Simulation summary

| formula | symmetry | system | method | remark | result |
|---|---|---|---|---|---|
| post-reaction complex of the abstraction PtF₆ + SiH₃ → PtF₅ + SiH₃F in the gas phase | - | S = 1/2 | ωB97M-V//ωB97X-D3(BJ) | not checked against measurements; strong spin-orbit coupling is left out | H_rel (298 K, separated reactants as zero) -568.1 kJ/mol |
| Dy-doped, O-deficient tetragonal HfO₂ (P42/nmc) with Dy on 6.25% of cation sites and compensating vacancies on 1.56% of O sites | - | fully relaxed Hf₃₀Dy₂O₆₃ supercell, one special quasi-random structure | r2SCAN+rVV10 | - | mean net Bader charge of Dy 2.22 e; mean net Bader charge of Hf 2.74 e; mean net Bader charge of O -1.37 e |
| o-hafnium(IV) oxide | Pca2₁, no. 29 | H–Si defect pair (Hᵢ–Si_{Hf}), charge -1, C1 symmetry, local vibrational mode: the 2nd highest of 6, a bend or wag of H across its bond to Si | HSE06 at r2SCAN's lattice | - | harmonic wavenumber ν̃ 952 cm^-1 |
| gas-phase dissociative electron attachment e⁻ + HNMe2 → NHMe⁻ + CH3 | - | parent molecule: dimethylamine | B2GP-PLYP-D3(BJ)//ωB97X-D3(BJ) | not checked against measurements | thermochemical threshold E_th(0 K) 2.98 eV |
| interstitial hydrogen in amorphous indium gallium oxide (In:Ga = 1:5) | - | q = -1, hydroxyl site: O coordinated by Ga (1.98 Å), In (2.29 Å), In (2.57 Å), next O 1.84 Å away from H | DFT-r2SCAN | a learned potential made the glass; this method's wavenumbers just missed their lab check | harmonic ν(O-H) 3494 cm^-1; O–H distance 0.976 Å; q_Bader(H) 0.61 e |
| gas-phase reaction ZnMe2(thf) → ZnMe2 + THF | - | thf: tetrahydrofuran | r2SCAN-D4//PBE0-D3(BJ) | not checked against measurements | bond dissociation energy at 298 K (as an enthalpy) 27.2 kJ/mol |
| Si–O bond scission in aqueous SiF₃-OSi(OH)₃, a molecular model of SiO₂, by H2O with the aid of NH₃ | - | 3 additional explicit water molecules, 1 M etchant, associative mechanism | ωB97M-V/SMD//B3LYP-D4 | this method missed its lab check | electronic energy of the entrance-channel complex relative to the separated-reactant asymptote -68.8 kJ/mol; E_el(TS1, Si-O formation) − E_el(separated reactants) -57.6 kJ/mol; electronic energy of intermediate 1 (adduct) referenced to the infinitely separated reactants -74.6 kJ/mol; electronic energy change from the isolated reactants to transition state 2 (2 transfers of hydrogen) -61.5 kJ/mol; relative electronic energy of the second intermediate (adduct, separated reactants set to zero) -134.1 kJ/mol; E_elec of the Si–O bond-forming transition state TS3 relative to the sum of the isolated reactant energies -100.3 kJ/mol |
| dissociation of adsorbed CH₃NHC into adsorbed CH₃NC and H on Ir(111) | - | - | RPBE//rev-vdW-DF2 | not checked against measurements | ΔE of reaction with adsorbates at infinite separation 0.17 eV |
| rutile TiO2 | P42/mnm | Gd on Ti's site | DFT-r2SCAN | - | QTAIM charge of the Gd atom with the defect in the +1 charge state 2.23 e; QTAIM charge of the Gd atom with the defect in the -1 charge state 2.20 e |
| silanol-terminated SiO₂(101) in the α-cristobalite structure, α_OH = 4.9 OH/nm² (single silanols only) | - | reaction O-Hf(C5H5)(NMe2)2* + O3 → O-Hf(C5H5)(NMe2)(NMeCH2-OOOH)* (oxidant's insertion; following O-H* + HfCp(NMe2)3 → O-Hf(C5H5)(NMe2)2* + HNMe2; the grafted Hf is bonded to one O of the surface), cell cross-section 1.63 nm² parallel to the surface | r2SCAN+rVV10 | not checked against measurements; a barrierless path may exist; a higher saddle may lie on the way; a lower path may exist; an electron probably moves on adsorption; one determinant describes ozone poorly; the surface has already gained unpaired spins | activation barrier from the adsorbed state 0.50 eV; overall energy barrier (largest rise from any state to a later one) 0.50 eV |
| TiSi | Pnma | (111) surface, outer planes as cut: Ti/Si/Ti/Si at depths of 0.0/0.3/0.4/1.0 Å, axes: 6.5 × 3.6 × 5.0 Å | rev-vdW-DF2 | not checked against measurements | surface formation energy 2.52 J/m2 |
| the aqueous cleavage of the Si-N bond of Si(OSi(OH)3)(OH)2-NHSiH3 (a cluster model of nitride with silica on it) by OH⁻ | - | 3 further explicit waters, etchant at 1 mol/L, associative path | ωB97M-V/SMD//B3LYP-D4 | this method missed its lab check; ωB97M-V's Si-N barriers are far below those from measured etch rates | effective activation Gibbs energy at 25 °C (maximum rise above the lowest preceding minimum, reactants included) 59.3 kJ/mol; decadic logarithm of the Eyring–Polanyi rate per bond in s⁻¹ at 25 °C with etchant at 1 mol dm⁻³ 2.4; log10 of the bimolecular Eyring rate constant per bond (L mol⁻¹ s⁻¹, 25 °C, dilute limit) 7.3 |
| a free-standing (100) film of 3 cation layers cut from antipolar orthorhombic (Pbca) Hf0.5Zr0.5O2 | - | indexed on a 10.0 × 5.2 × 5.1 Å cell, Hf and Zr in alternate planes, bare | r2SCAN+rVV10 | not checked against measurements; it may have no barrier to the lower form; only metastable | ⟨d_M–O⟩ for μ_2-O at the higher-E_vac surface 1.96 Å; mean net atomic charge from Bader analysis for oxygen bonded to 2 cations at the surface with the higher vacuum energy level -1.21 e; ⟨d_M–O⟩ for μ_3-O at the higher-E_vac surface 2.20 Å; mean net atomic charge from Bader analysis for oxygen bonded to 3 cations at the surface with the higher vacuum energy level -1.36 e |
| dissociation of adsorbed cyclo[C(CH(CH₃)₂)CHCHC(CH₃)(O)CHCH] into cyclo[C(C(CH₃)₂)CHCHC(CH₃)(O)CHCH]* and H* on Ru(101̄1) | - | - | harmonic transition-state theory on RPBE//rev-vdW-DF2 | - | log₁₀ of the forward rate constant k_f (s⁻¹) at 200 °C 8.8; log₁₀ of the forward rate constant k_f (s⁻¹) at 300 °C 9.4; log₁₀ of the forward rate constant k_f (s⁻¹) at 400 °C 9.9; lg(k_rev/s⁻¹) at 300 °C, site-normalised, unit coverages 8.0 |
| magnesium- and silicon-codoped wurtzite GaN, with 8.33% and 8.33% of cation sites occupied, respectively | - | stress-free, one Ga₄₀Mg₄Si₄N₄₈ SQS, most favourable unconstrained ferroelectric reversal path identified in a cell of 48 f.u. | HSE06 on r2SCAN+rVV10 geometries | - | computed VBM–CBM gap (at the transition state) 3.08 eV |
| gas-phase ion-pair formation e⁻ + InMe3(C2H4) → InMe2(C2H4)⁺ + CH3⁻ + e⁻ | - | - | r2SCAN-D4//ωB97X-D3(BJ) | not checked against measurements | thermochemical threshold E_th(0 K) 8.06 eV |